Crystal  Symmetry  System  Theory  Remark  Surface energy [J m⁻²]
monoclinic Sr2PdAg(0 1 0)  P2_1/m  9.2 Å film  DFT (PBEsol)  -  0.7
orthorhombic Hf2N(0 1 0)  Pnnm  8.2 Å film  r2SCAN+D3(BJ)+SOC  doubtful: it includes the strain energy of another functional's geometry  3.0
tetragonal Fr2MgF4(1 0 0)  I4/mmm  8.4 Å film  r2SCAN+SOC  doubtful: it includes the strain energy of another functional's geometry  0.3
orthorhombic ordered Mg0.2Cd0.4Hg0.4Te(0 1 0)  Imm2  4.6 Å film  optB88-vdW  doubtful: it includes the strain energy of another functional's geometry  0.3
tetragonal CaMgLaAg(1 1 0)  P4mm  5.3 Å film  r2SCAN+SOC  -  0.7
trigonal ordered AlAs0.5Sb0.5(11-20)  P3m1  6.3 Å film  r2SCAN meta-GGA  -  0.6
orthorhombic ordered Ga0.2Al0.8As0.2Sb0.8(1 0 0)  Imm2  8.6 Å film  PET-OMat-S (machine-learned potential)  -  0.5
trigonal LaAu2ZnGa2(11-20)  P-3m1  8.8 Å film  BLYP  doubtful: it includes the strain energy of another functional's geometry  0.6
tetragonal MgLa3Al2(1 1 0)  P4/mmm  7.9 Å film  r2SCAN meta-GGA  -  0.9
tetragonal ordered InP0.8As0.2(1 0 0)  I-4  9.3 Å film  DFT (PBEsol)  -  0.8
Hf3RhAu2Al3  P-62m  (10-10) surface, 11.5 Å film  MS-B86bl  doubtful: it includes the strain energy of another functional's geometry  2.0
cubic TiW3(1 1 0)  Fm-3m  11.1 Å film  EAM (force field)  -  2.2
cubic IrRhIn2(1 1 0)  Fm-3m  6.8 Å film  HSE06 hybrid DFT  doubtful: it includes the strain energy of another functional's geometry  1.3
Co3Ag2Cu2  R3m  (11-20) surface, 5.2 Å film  MACE-MPA-0 (machine-learned potential)  -  1.3
orthorhombic Sc3Se2S(0 0 1)  Immm  11.4 Å film  MACE-MPA-0 (machine-learned potential)  -  0.6
tetragonal Mg2Zr2Ti(1 1 0)  I4/mmm  8.5 Å film  SCAN+rVV10  doubtful: it includes the strain energy of another functional's geometry  1.6
tetragonal YSc4(1 1 0)  I4/m  20.7 Å film  DFT-LDA  doubtful: it includes the strain energy of another functional's geometry  1.4
orthorhombic NiAsS(1 0 0)  Pca2_1  8.4 Å film  SevenNet-0 (machine-learned potential)  -  0.3
IrCuO4  I41md  (110) surface, 6.6 Å film  HISS  doubtful: it includes the strain energy of another functional's geometry  1.2
tetragonal YGeS(1 0 0)  I4/mmm  3.7 Å film  r2SCAN meta-GGA  -  0.8
monoclinic Bi2InO4F(0 1 0)  C2/m  6.8 Å film  r2SCAN+D3(BJ)  -  1.0
LaAgAl4Ge2  R-3m  (10-10) surface, 3.7 Å film  HSE06 hybrid DFT  doubtful: it includes the strain energy of another functional's geometry  1.2
monoclinic Ru4NiSi5(1 0 0)  C2/m  17.6 Å film  HSE06 hybrid DFT  doubtful: it includes the strain energy of another functional's geometry  1.6
Cs2SrZn2S4  C2/m  (010) surface, 8.1 Å film  r2SCAN meta-GGA  -  0.5
monoclinic Mn5Co2(1 1 0)  C2/c  7.9 Å film  MACE-MPA-0 (machine-learned potential)  -  2.8
tetragonal CaPd2InGa(1 0 0)  P4/nmm  8.7 Å film  MS-B86bl  doubtful: it includes the strain energy of another functional's geometry  0.9
orthorhombic ordered CdS0.6Se0.4(0 1 0)  Imm2  10.5 Å film  PET-OMAD-S+D3(BJ) (machine-learned potential)  -  0.6
CaLaAgTe3  P21/m  (010) surface, 4.3 Å film  HSE06 hybrid DFT  doubtful: it includes the strain energy of another functional's geometry  0.4
orthorhombic YNiO3(1 0 0)  -  5.5 Å film  PET-OMat-S (machine-learned potential)  -  1.2
tetragonal ScFe4Si2(0 0 1)  P4_2/mnm  7.4 Å film  r2SCAN meta-GGA  doubtful: it includes the strain energy of another functional's geometry  2.1
monoclinic BaScCuTe3(0 1 0)  P2_1/m  8.5 Å film  DFT (PBEsol)  -  0.5
VWSn  I4/mmm  (101) surface, 9.4 Å film  r2SCAN+SOC  doubtful: it includes the strain energy of another functional's geometry  2.2